DFT results

Q: What does r2SCAN+rVV10 give for SrP2O6 [P21]?
A: The modulus of rigidity is 23 GPa and the Young's modulus E is 61 GPa.

Q: What does r²SCAN give for wolframite-type scandium niobate?
A: The modulus of rigidity is 69 GPa and the Young's modulus E is 184 GPa.

Task: estimate the r²SCAN result for orthorhombic YFe$_{2}$CAs [Cmcm, orthorhombic].
Answer: modulus of rigidity 79 GPa and Young's modulus E 195 GPa

Q: What does r²SCAN give for orthorhombic Pd$_{4}$Te [Fdd2, orthorhombic]?
A: The modulus of rigidity is 21 GPa and the Young's modulus E is 59 GPa.

Task: estimate the r²SCAN result for cubic Mn$_{3}$Sn [Pm-3m, cubic].
Answer: modulus of rigidity 53 GPa and Young's modulus E 129 GPa

Task: estimate the r²SCAN result for trigonal dichromium carbide [P-3m1, trigonal].
Answer: modulus of rigidity 133 GPa and Young's modulus E 307 GPa

Task: estimate the r²SCAN result for hexagonal HfTi$_{7}$MnB$_{18}$ [P6mm, hexagonal].
Answer: modulus of rigidity 253 GPa and Young's modulus E 570 GPa

Task: estimate the r2SCAN+U result for orthorhombic trivanadium pentoxide [Cmcm, orthorhombic].
Answer: modulus of rigidity 78 GPa and Young's modulus E 206 GPa